Computed values

We ran optB88-vdW//rev-vdW-DF2 on an adlayer of atomic Br on Si-terminated hexagonal MoSi2(10-11) (1.07 nm² cell) (remark: not checked against measurements) and found that its adsorbate formation energy averaged over the layer, 0.9 nm⁻², with the chemical potential set by Br2(g) is -1.90 eV, its adsorbate formation energy averaged over the layer, 2.8 nm⁻², with the chemical potential set by Br2(g) is -1.76 eV and its adsorbate formation energy averaged over the layer, 3.7 nm⁻², with the chemical potential set by Br2(g) is -1.71 eV. When a layer of Si adatoms on the Si-terminated (10-12) surface of NbSi2 (1.53 nm² surface supercell) is calculated with rev-vdW-DF2 (remark: not checked against measurements), the average formation energy per adsorbate with respect to SiH4 and H2 gases, 0.7 adsorbates/nm² is -0.33 eV, the average formation energy per adsorbate with respect to SiH4 and H2 gases, 7.8 adsorbates/nm² is -0.33 eV, the average formation energy per adsorbate with respect to SiH4 and H2 gases, 9.8 adsorbates/nm² is -0.27 eV, the average formation energy per adsorbate with respect to SiH4 and H2 gases, 11.7 adsorbates/nm² is -0.22 eV and the average formation energy per adsorbate with respect to SiH4 and H2 gases, 13.7 adsorbates/nm² is -0.19 eV. When layer of N adatoms on the (110) surface of CoSi2 with mixed Co-Si termination (1.21 nm² surface supercell) is calculated with optB88-vdW//rev-vdW-DF2 (remark: not checked against measurements; the surface itself rearranges; may be far too high, as forms that rebuild the surface were set aside), the adsorbate formation energy averaged over the layer, 14.0 nm⁻², with the chemical potential set by N2(g) is -0.58 eV and the adsorbate formation energy averaged over the layer, 14.8 nm⁻², with the chemical potential set by N2(g) is -0.56 eV. When layer of Cl adatoms on the (110) surface of Mo (1.12 nm² surface supercell) is calculated with RPBE//rev-vdW-DF2, the adsorbate formation energy averaged over the layer, 10.7 nm⁻², with the chemical potential set by Cl2(g) is -1.97 eV, the adsorbate formation energy averaged over the layer, 11.6 nm⁻², with the chemical potential set by Cl2(g) is -1.71 eV and the adsorbate formation energy averaged over the layer, 12.5 nm⁻², with the chemical potential set by Cl2(g) is -1.54 eV. When an adlayer of atomic F on Si-terminated tetragonal WSi2(112) (1.24 nm² cell) is calculated with r2SCAN+rVV10//rev-vdW-DF2 (remark: not checked against measurements), the adsorbate formation energy averaged over the layer, 0.8 nm⁻², with the chemical potential set by F2(g) is -4.75 eV, the adsorbate formation energy averaged over the layer, 2.4 nm⁻², with the chemical potential set by F2(g) is -4.69 eV and the adsorbate formation energy averaged over the layer, 4.8 nm⁻², with the chemical potential set by F2(g) is -4.60 eV. We ran optB88-vdW//rev-vdW-DF2 on a layer of H adatoms on the Si-terminated TiSi(210) surface (b < c < a setting) (0.97 nm² surface supercell) (remark: not checked against measurements) and found that its adsorbate formation energy averaged over the layer, 14.4 nm⁻², with the chemical potential set by H2(g) is -0.09 eV, its adsorbate formation energy averaged over the layer, 16.4 nm⁻², with the chemical potential set by H2(g) is -0.08 eV, its adsorbate formation energy averaged over the layer, 20.5 nm⁻², with the chemical potential set by H2(g) is -0.06 eV and its adsorbate formation energy averaged over the layer, 23.6 nm⁻², with the chemical potential set by H2(g) is -0.05 eV. When layer of O adatoms on the (110) surface of W (1.14 nm² surface supercell) is calculated with optB88-vdW//rev-vdW-DF2 (remark: the surface itself rearranges; lies above a mixture of thinner and denser layers in rev-vdW-DF2; may be far too high, as forms that rebuild the surface were set aside), the adsorbate formation energy averaged over the layer, 15.8 nm⁻², with the chemical potential set by O2(g) is -3.75 eV. We ran r2SCAN+rVV10//rev-vdW-DF2 on an adlayer of dmap on Ni/Si-terminated NiSi(111) (1.54 nm² cell, dmap: 1-dimethylamino-2-propoxide) (remark: not checked against measurements; the surface itself rearranges; a forced packing, past saturation) and found that its E_form per adsorbate (average), coverage 5.2 nm⁻², gas-phase references CH4, H2O, NH3 and H2 is 5.05 eV. We ran rev-vdW-DF2 on layer of N adatoms on the (211) surface of Rh (1.07 nm² surface supercell) (remark: the surface itself rearranges; at best metastable in rev-vdW-DF2) and found that its adsorbate formation energy averaged over the layer, 16.9 nm⁻², with the chemical potential set by N2(g) is 0.58 eV. When the CH3C adlayer on the Si-terminated ZrSi2(021) surface (c < a < b) (0.92 nm² surface supercell) is calculated with RPBE//rev-vdW-DF2 (remark: not checked against measurements; lies above a mixture of thinner and denser layers in rev-vdW-DF2), the average formation energy per adsorbate with respect to CH4 and H2 gases, 7.6 adsorbates/nm² is 2.90 eV. We ran r2SCAN+rVV10//rev-vdW-DF2 on an adlayer of SiCl on Pt(111) (1.29 nm² cell) (remark: the surface itself rearranges) and found that its integral formation energy per adsorbate at 4.7 nm⁻² coverage, vs. SiH4(g), HCl(g) and H2(g) is -3.47 eV and its integral formation energy per adsorbate at 7.8 nm⁻² coverage, vs. SiH4(g), HCl(g) and H2(g) is -3.15 eV. We ran optB88-vdW//rev-vdW-DF2 on an adlayer of acac on Si-terminated NiSi2(111) (1.15 nm² cell, acac: acetylacetonate) (remark: not checked against measurements; the surface itself rearranges; a forced packing, past saturation) and found that its integral formation energy per adsorbate at 6.1 nm⁻² coverage, vs. CH4(g), H2O(g) and H2(g) is 4.96 eV. When the Sc/Si-terminated ScSi(010) surface with a layer of adsorbed N(CH3)2 (lattice parameters c < a < b) (1.16 nm² surface supercell) is calculated with rev-vdW-DF2 (remark: not checked against measurements), the integral formation energy per adsorbate at 0.9 nm⁻² coverage, vs. CH4(g), NH3(g) and H2(g) is 0.72 eV, the integral formation energy per adsorbate at 1.7 nm⁻² coverage, vs. CH4(g), NH3(g) and H2(g) is 0.72 eV, the integral formation energy per adsorbate at 2.6 nm⁻² coverage, vs. CH4(g), NH3(g) and H2(g) is 0.72 eV, the integral formation energy per adsorbate at 3.4 nm⁻² coverage, vs. CH4(g), NH3(g) and H2(g) is 0.71 eV and the integral formation energy per adsorbate at 5.2 nm⁻² coverage, vs. CH4(g), NH3(g) and H2(g) is 0.82 eV. We ran RPBE//rev-vdW-DF2 on an adlayer of Cp on Si-terminated MnP-type RhSi(011) (axes b < a < c) (1.58 nm² surface supercell) (remark: not checked against measurements; a forced packing, past saturation) and found that its average formation energy per adsorbate with respect to CH4 and H2 gases, 5.7 adsorbates/nm² is 7.74 eV. We ran RPBE//rev-vdW-DF2 on an adlayer of IrCp on Ir(111) (1.61 nm² surface supercell) (remark: not checked against measurements; a forced packing, past saturation) and found that its average formation energy per adsorbate at a coverage of 5.6 nm⁻², relative to bulk Ir and gas-phase CH4 and H2 is 8.06 eV. When an adlayer of OH on Si-terminated PtSi(011) (axes b < a < c) (1.58 nm² cell) is calculated with rev-vdW-DF2 (remark: not checked against measurements), the average formation energy per adsorbate with respect to H2O and H2 gases, 0.6 adsorbates/nm² is -1.47 eV and the average formation energy per adsorbate with respect to H2O and H2 gases, 5.1 adsorbates/nm² is -1.54 eV.